compound	case	functional	remark	result
gas-phase reaction MoO2(acac)2 + C6H5OH → MoO(OC6H5)(acac)2(OH)	second reactant: a molecular model of a phenolic hydroxyl; surface modeled: an oxidised carbon mask, or a resist; acac: acetylacetonate	PBE0-D3(BJ)//ωB97X-D3(BJ)	not checked against measurements	singlet TS enthalpy relative to isolated reactants (T = 298 K) 85.2 kJ mol⁻¹
the gas-phase abstraction CuI + SiCl3 → Cu + SiCl3I	-	r2SCAN-D4//ωB97X-D3(BJ)	the same calculation in ωB97M-V missed its lab check on activation energies; the saddle lies below the separated products	activation enthalpy ΔH‡ at 298 K for the doublet pathway from isolated reactants -51.2 kJ mol⁻¹
Ta(CH3)Cl2I2 + HI → TaCl2I3 + CH4 (gas-phase protonolysis)	-	PW6B95-D3(BJ)//ωB97X-D3(BJ)	the same calculation in ωB97M-V missed its lab check on activation energies	singlet TS enthalpy relative to isolated reactants (T = 298 K) 24.4 kJ mol⁻¹
gas-phase abstraction Ru(PhEt)(chd) + F → Ru(cyclo[C(CHCH3)CHCHCHCHCH])(chd) + HF	PhEt: ethylbenzene, chd: 1,3-cyclohexadiene	ωB97M-V//ωB97X-D3(BJ)	this method missed its lab check on activation energies	activation enthalpy ΔH‡ at 298 K for the doublet pathway from isolated reactants -173.2 kJ mol⁻¹